With DFT-PBEsol, we obtain for Sc$_4$Rh$_7$Ge$_6$ (Im$\bar{3}$m) (r²SCAN geometry) an average Fermi velocity of 3.42 ×10⁵ m/s.
With scalar-relativistic r²SCAN, we obtain for the isolated neutral C–La diatomic system (lowest state found, referenced to the free atoms) (remark: not checked against measurements; r2SCAN's free La atom has a configuration that isn't the lowest in CCSD(T)) an energy relative to the separated atoms at R = 0.8 Å of 147.5 eV, an energy relative to the separated atoms at R = 0.9 Å of 91.88 eV, an energy relative to the separated atoms at R = 1 Å of 55.55 eV, an energy relative to the separated atoms at R = 1.1 Å of 32.28 eV, an energy relative to the separated atoms at R = 1.2 Å of 17.37 eV and an energy relative to the separated atoms at R = 1.3 Å of 8.015 eV.
With LAK on r²SCAN geometries, we obtain for an O atom (bonded to 1 In and 2 Ga; to 2 In without the defect; 2.24 Å from the defect) at interstitial H (charge -1; as H on metal; nearest metals In at 1.7 Å, In at 2.0 Å, Ga at 3.2 Å, Ga at 3.5 Å and In at 3.5 Å) in a-In-Ga-O (cation ratio In:Ga = 1:1) (remark: such values missed their lab check; a learned potential made the glass; usually not the lowest form at this charge; includes a lasting rearrangement of the glass) a ¹⁷O quadrupole coupling C_Q (eQV_zz/h) of 4.91 MHz.
With LC-ωPBE-D3(BJ)/SMD//B3LYP-D4, we obtain for the aq. reaction producing H$_2$O + Si(OH)$_2$(GeH$_3$)(SiH$_3$) from H$_2$O$_2$ + SiH(OH)(GeH$_3$)(SiH$_3$) (un-ionized molecules at 1 M in pure water, without explicit solvation) (remark: checked against only a few measurements) a Gibbs free energy of reaction at 25 °C of -433.3 kJ mol⁻¹.
Calculations on H-passivated Si(111) slab, one H per top Si atom, with 3.5 HCl per square nanometre adsorbed on it (1.15 nm² surface cell) with r²SCAN+rVV10 (remark: a rebuilt layer, which a real surface needn't reach; this method missed its lab check on level shifts) yield a shift of the vacuum level from the unmodified surface, relative to the potential deep in the slab of 0.45 eV.
Calculations on the reaction O-H* + TiCl4 → O-TiCl3* + HCl on TiN(111) covered by a complete O layer continuing the N sublattice, with H on one third of the O atoms (0.93 nm² supercell) with r²SCAN+rVV10 (remark: a structure isn't fully relaxed) yield a H–Cl separation at the saddle point for the bond that forms of 1.33 Å, a Ti–O separation at the saddle point for the bond that forms of 1.86 Å, an O–H separation at the saddle point for the bond that breaks of 1.66 Å, a Ti–Cl separation at the saddle point for the bond that breaks of 3.19 Å, a minimum possible magnitude of the transition state's imaginary frequency of 77 1/cm and a ZPE correction to E$_{TS}$ (reference: separated reactants) of -0.09 eV.
With DFT (r2SCAN), we obtain for interstitial carbon close to the interface of SiO$_2$ with the (1$\bar{1}$00) face of 4H-SiC (host: amorphous SiO$_2$, depth from interface 1: 5.7 Å, coordination at charge +2: 1 O + 1 Si, at charge -2: 1 O + 2 Si) (remark: one site in one model; a lower electronic state wasn't relaxed; includes a wider rearrangement of the stack; the defect moves or rebonds away from this site; the same calculation in HSE06 missed its lab check) an effective correlation energy U (negative for negative-U behavior), charge state -1 of 0.76 eV.
With DFT (r2SCAN), we obtain for a hydroxyl's H at interstitial H (charge +1) in amorphous In-Ga-Zn oxide (In:Ga:Zn = 2:2:1) (remark: such values missed their lab check, which had only other elements; a learned potential made the glass; some sites include a lasting rearrangement of the glass) a ²H quadrupole coupling e²qQ/h (C_Q), average magnitude over 32 sites of 0.232 MHz, a minimum magnitude of the ²H quadrupolar coupling constant C_Q over 32 sites of 0.125 MHz, an unsigned quadrupolar coupling C_Q of the ²H nucleus, greatest value among 32 sites of 0.298 MHz, a 1σ scatter of absolute ²H C_Q values over 32 sites of 0.042 MHz, a size of the quadrupole coupling C_Q of ²H (mean over the 3 sites where its O is bonded to 2 Ga) of 0.206 MHz and a ²H C_Q magnitude (mean of the 3 sites on O bonded to 1 Ga and 1 Zn) of 0.259 MHz.
Calculations on a suspended 1.47 nm diameter [100]-oriented nanowire of IrAl (Pm$\bar{3}$m) (38 atoms per unit cell, composition Al$_{19}$Ir$_{19}$) with PBEsol on rescaled r²SCAN geometries (remark: this method missed its lab check on elements' work functions) yield a work function Φ of 4.49 eV.
Calculations on the reaction CH3CHO* → CH3CO* + H* on Ni/Si-terminated NiSi(111) with optB88-vdW//rev-vdW-DF2 (remark: not checked against measurements) yield a reaction energy at infinite separation of the adsorbed species of -0.11 eV.
With optB88-vdW//r²SCAN+rVV10, we obtain for bis(ethylcyclopentadienyl)ruthenium adsorbed on a full inhibitor layer of methanethiol (bound by MeSH → CH3S* + ½ H2; 6.1 per nm²), less one molecule per cell, on pristine Cu(111) (1.48 nm² supercell) (remark: not checked against measurements; the inhibitors move aside, over an unknown barrier) a non-dissociative adsorption energy (negative if bound) of -0.99 eV.
With r²SCAN+rVV10, we obtain for MoO2Cl2 adsorbed on bare Ni(111) (coverage 1.20 per nm², intact) (remark: at best metastable, as a reacted form is lower in r2SCAN+rVV10) an adsorbate charge state from Bader charge analysis (net charge, electron gain negative) of -1.05 e, a change in surface work function due to the adsorbate of 0.35 eV and an absolute Hirshfeld spin moment of the adsorbate of 0.68 Bohr magnetons.
Calculations on the gas-phase dissociation AlHPh → AlPh + H with CCSD(T)//ωB97X-D3(BJ) (remark: not checked against measurements) yield a D_0 of 1.95 eV.
Calculations on an O atom (bonded to 3 In; 3.48 Å from the defect) at interstitial H (charge +1; as a hydroxyl; nearest metals In at 2.7 Å, In at 2.7 Å, In at 2.8 Å, In at 3.1 Å and In at 3.3 Å) in In$_2$O$_3$ with an amorphous structure with LAK on r²SCAN geometries (remark: such values missed their lab check; a learned potential made the glass; includes a lasting rearrangement of the glass) yield a ¹⁷O quadrupole coupling C_Q (eQV_zz/h) of 3.62 MHz.
Calculations on the reaction TaOCl$_2$(g) + e⁻ → TaCl$_2$⁺(g) + O⁻(g) + e⁻ with ωB97M-V//ωB97X-D3(BJ) (remark: not checked against measurements) yield a thermodynamic threshold energy at 0 K of 14.29 eV.
With harmonic transition-state theory on rev-vdW-DF2, we obtain for the reaction C2H5* → CH3* + CH2* on Ir(211) (remark: this method missed its lab check on barriers) a log10 of the forward rate constant in s⁻¹ at 200 °C of 2.8, a log10 of the forward rate constant in s⁻¹ at 300 °C of 4.6, a log10 of the forward rate constant in s⁻¹ at 400 °C of 5.9 and a common logarithm of the rate constant of the back reaction in s⁻¹ per site, at 300 °C and unit coverages of -0.2.
Calculations on the reaction C5H13O2Si* + H2 → C5H14O2Si + H* at a full inhibitor layer of trimethoxy(propyl)silane (bound by Si(nPr)(OMe)3 + H* → SiC5H13O2* + CH4O; 2.8 per nm²) on amorphous SiO$_2$ with 4.1 OH/nm² (1.45 nm² supercell) with rev-vdW-DF2//r²SCAN+rVV10 (remark: r2SCAN+rVV10 missed its lab check on layers' densities and losses; one patch of a glass that a learned potential made; the slab has a lower form) yield a ΔE$_{TS}$ (vs. separated reactants) of 2.50 eV, a largest barrier from a minimum on the path itself of 2.47 eV, a reaction energy to the adsorbed products, relative to the separated reactants of 1.53 eV, a reaction energy to the fully separated products, referenced to the separated reactants of 1.87 eV and an energy of desorption of the volatile product of 0.34 eV.
With harmonic transition-state theory on RPBE//rev-vdW-DF2, we obtain for SiHCl$_3$* → SiCl$_3$* + H* on Rh(111) (remark: it probably has a faster way to split; no saddle, as the path falls straight to the products) a common logarithm of the rate constant of the back reaction in s⁻¹ per site, at 300 °C and unit coverages of -0.1 and a log10 of the reaction probability per gas-surface collision at 300 °C of -7.8.
Calculations on the reaction [C2F3O2]* + Mo(CO)6 → [C2F3O2]Mo(CO)5* + CO at a full inhibitor layer of CF3COOH (bound by CF3COOH + OH* → C2O2F3* + H2O; 3.6 per nm²), less one molecule per cell, on amorphous Al$_2$O$_3$ with 7.2 OH/nm² (1.11 nm² supercell) with r²SCAN+rVV10 (remark: one patch of a glass that a learned potential made; the slab has a lower form) yield a transition-state Mo–O distance (reacting atoms) of 3.17 Å and a transition-state Mo–C distance (reacting atoms) of 3.47 Å.
Calculations on tantalum nitride (P$\bar{6}$m2) (WC-type, [0001] tension under a constant hydrostatic tensile stress of 2 GPa, other stress components relaxed, stress and strain relative to the hydrostatic state) with DFT (r2SCAN) yield a lateral strain normal to both the tensile axis and [2$\bar{1}$$\bar{1}$0] at 1% elongation of -0.2 %, a lateral strain normal to both the tensile axis and [2$\bar{1}$$\bar{1}$0] at 2.5% elongation of -0.4 %, a lateral strain normal to both the tensile axis and [2$\bar{1}$$\bar{1}$0] at 5% elongation of -0.7 %, a lateral strain normal to both the tensile axis and [2$\bar{1}$$\bar{1}$0] at 7.5% elongation of -1.0 %, a lateral strain normal to both the tensile axis and [2$\bar{1}$$\bar{1}$0] at 10% elongation of -1.2 % and a lateral strain normal to both the tensile axis and [2$\bar{1}$$\bar{1}$0] at 12.5% elongation of -1.4 %.
Calculations on an O atom (neighbours Ga at 1.86 Å (which has 5 O), Zn at 1.92 Å (4 O), Zn at 1.95 Å (3 O); 5.43 Å from the defect) at an O vacancy holding one H (charge 0; as H on metal; the missing O was bonded to 2 Ga and 2 Zn; nearest metals Zn at 1.9 Å, Zn at 2.0 Å, Ga at 2.4 Å, Ga at 2.4 Å and Zn at 3.1 Å) in amorphous Ga-Zn oxide (Ga:Zn = 1:1) with DFT (r2SCAN) (remark: a learned potential made the glass; this form is never the stable one in HSE06) yield a l = 0 component of the spin population in the atom's PAW augmentation sphere of 0.005 electrons and a spin-up minus spin-down p occupancy of the atom's PAW sphere of 0.049 electrons.
Calculations on H at an interstitial site in zinc-blende gallium phosphide (charge 0, spin 1/2, about C3v symmetry, nucleus: P with 4 Ga at 2.35 to 2.36 Å, 4.52 Å from the atom with the most spin, mean of 6 alike) with hybrid DFT (HSE06) (remark: this charge is never the stable one; the isotropic part lacks core polarization) yield an eigenvalue of A(³¹P) closest to zero of 9.90 MHz, a median-magnitude eigenvalue of A(³¹P) of 10.2 MHz and a largest-magnitude eigenvalue of A(³¹P) of 16.3 MHz.
Calculations on SiBr$_2$Cl$_2$* dissociation to SiBr$_2$Cl* and Cl* on C54-phase TiSi$_2$(131) with mixed Si/Ti termination (indexed with a < b < c) with optB88-vdW//rev-vdW-DF2 (remark: not checked against measurements) yield a reaction energy at infinite separation of the adsorbed species of -2.74 eV.
With r²SCAN+rVV10//rev-vdW-DF2, we obtain for AlH2Cp adsorbed on Al/Ni-terminated NiAl(110) (remark: the same calculation in rev-vdW-DF2 missed its lab check; some starts fell apart, so it may be short-lived) a formation energy (against AlH2Cp(g)) of -2.53 eV and a formation energy (reference species: Al(s), CH$_4$(g), H$_2$(g)) of 4.88 eV.
With DFT (r2SCAN), we obtain for C on the O site in m-zirconia (charge +3, at a 3-fold site of O, C1 symmetry, local vibrational mode: the highest of 2) (remark: its lab check passed, but had no case like this) a harmonic isotope shift ν(¹³C) − ν(¹²C) for substitution of the defect C atom of -24.2 1/cm and a harmonic isotopic shift on replacing ¹⁶O with ¹⁸O at a site 1.38 Å from the defect's C of -17.3 1/cm.
With harmonic transition-state theory on rev-vdW-DF2, we obtain for the reaction O2* → 2 O* on Ru/Si-terminated CsCl-type RuSi(110) precovered with 13.4 O per nm² (surface cell area 0.97 nm²) (remark: this method missed its lab check on clean surfaces' barriers; the surface itself rearranges; the layer rearranges into a lower form than its reference; the layer has a lower arrangement that the search missed; the layer rearranges into a higher form than its reference, and a lower one may exist; may include a further rebuilding of the surface; the path may rise further; only an estimate, as no saddle converged) a common logarithm of the rate constant of the back reaction in s⁻¹ per site, at 300 °C and unit coverages of -19.9.
Calculations on the product complex of the gas-phase ligand exchange ScCp3 + Al(CH3)3 → Sc(CH3)Cp2 + Al(CH3)2Cp (S = 0) with PBE0-D3(BJ)//ωB97X-D3(BJ) (remark: not checked against measurements) yield an enthalpy at 298 K with respect to the infinitely separated reactants of -73.6 kJ mol⁻¹.
Calculations on the gas-phase reaction Hf(CH3)2Cp2 + cyclo[OSiH2OSiH2OSiH2] → Hf(OSiH2OSiH2OSiH2CH3)(CH3)Cp2 (second reactant: a molecular model of a siloxane ring of three Si; surface modeled: silica) with PW6B95-D3(BJ)//ωB97X-D3(BJ) (remark: not checked against measurements) yield an enthalpy change from reactants to products at 298 K of -114.3 kJ mol⁻¹.
Calculations on C on the O site in baddeleyite-type hafnium oxide (O site with CN = 3, charge q = +4, C off-site after optimization, akin to a close interstitial–vacancy pair, carrier scattering excluded, defect conc. 1E20/cm³, directional avg.) with HSE06 (partly with r²SCAN force constants) + T-matrix and Boltzmann transport (remark: the same calculation in r2SCAN missed its lab check on dopants that give free carriers; the defect's scattering is probably a little low; the host's anharmonic force constants fit less well than usual) yield a reduction in lattice thermal conductivity at room temperature of 31 % and a defect-induced thermal resistivity at room temperature of 35 m K/kW.
With rev-vdW-DF2, we obtain for a parallel bilayer of SnS2 on H-MoTe2 sliding from AbA BcA to AbA CaB stacking (anion positions in capital letters, lowest plane first, strained to remove the lattice mismatch) (remark: not checked against measurements) a lattice parameter of 3.592 Å.
Calculations on gaseous SiBrI (name: bromoiodosilylene) with CCSD(T)//ωB97X-D3(BJ) (remark: not checked against measurements) yield a vertical EA of 1.34 eV, an adiabatic electron affinity of 1.63 eV and a vertical electron detachment energy of the anion of 1.75 eV.
With DFT (r2SCAN), we obtain for the N–vacancy complex (N$_{\mathrm{Se}}$–V$_{\mathrm{Se}}$) in 2H-tungsten diselenide (2H polytype, at the measured lattice, charge +1, atom: Se with 3 W at 2.50 to 2.55 Å, 3.2 Å from the defect) a ground-state q$_{Bader}$(Se) of -0.52 e and a shift in the QTAIM atomic charge of Se from its value in the defect-free crystal of 0.03 e.